RbPO2F2 (space group Pnma) by DFT-r2SCAN -> mean atoms-in-molecules (AIM) basin volume for Rb 26.3 Å³, mean atoms-in-molecules (AIM) basin volume for P 3.0 Å³, mean atoms-in-molecules (AIM) basin volume for O 19.3 Å³, mean atoms-in-molecules (AIM) basin volume for F 16.3 Å³
orthorhombic lanthanum rhodium antimonide La3Rh4Sb4 (space group No. 71) by DFT-r2SCAN -> mean atoms-in-molecules (AIM) basin volume for La 22.5 Å³, mean atoms-in-molecules (AIM) basin volume for Rh 22.5 Å³, mean atoms-in-molecules (AIM) basin volume for Sb 25.4 Å³
orthorhombic Ba-Cu-Ga compound Ba3Cu2Ga9 (space group No. 71) by DFT-r2SCAN -> mean atoms-in-molecules (AIM) basin volume for Ba 27.2 Å³, mean atoms-in-molecules (AIM) basin volume for Cu 16.6 Å³, mean atoms-in-molecules (AIM) basin volume for Ga 21.9 Å³
ZrTi2Au6 (space group C2/m) by DFT-r2SCAN -> mean atoms-in-molecules (AIM) basin volume for Zr 12.8 Å³, mean atoms-in-molecules (AIM) basin volume for Ti 10.6 Å³, mean atoms-in-molecules (AIM) basin volume for Au 21.0 Å³
monoclinic C4H6N3NaO6 (space group No. 14) by r2SCAN+rVV10 -> mean atoms-in-molecules (AIM) basin volume for Na 8.6 Å³, mean atoms-in-molecules (AIM) basin volume for C 6.2 Å³, mean atoms-in-molecules (AIM) basin volume for O 18.2 Å³, mean atoms-in-molecules (AIM) basin volume for N 13.3 Å³, mean atoms-in-molecules (AIM) basin volume for H 1.9 Å³
hexagonal Zr-Mn-Bi compound Zr6MnBi2 (space group No. 189) by DFT-r2SCAN -> mean atoms-in-molecules (AIM) basin volume for Zr 19.0 Å³, mean atoms-in-molecules (AIM) basin volume for Mn 23.8 Å³, mean atoms-in-molecules (AIM) basin volume for Bi 33.0 Å³
orthorhombic ordered Nb3In0.25Al0.75 (space group No. 47) by DFT-r2SCAN -> mean atoms-in-molecules (AIM) basin volume for Nb 18.1 Å³, mean atoms-in-molecules (AIM) basin volume for In 20.9 Å³, mean atoms-in-molecules (AIM) basin volume for Al 15.2 Å³
hexagonal neptunium(III) fluoride (NpF3) (space group No. 194) by r2SCAN+U -> mean atoms-in-molecules (AIM) basin volume for Np 17.3 Å³, mean atoms-in-molecules (AIM) basin volume for F 12.2 Å³